Task: estimate the r2SCAN result for Zn on Si's site in diamond cubic Si (Fd-3m) (in its lowest form at each charge).
Answer: relaxation volume (charge -2, Fermi level at the valence band top) 1.0 Å³, relaxation volume (charge -2, Fermi level at the conduction band bottom) 6.7 Å³, slope of the formation energy with tensile biaxial strain in the (001) plane (charge -2, Fermi level at the valence band top) -8 meV/% and slope of the formation energy with tensile strain under uniaxial stress along [110] (charge -2, Fermi level at the valence band top) -4 meV/%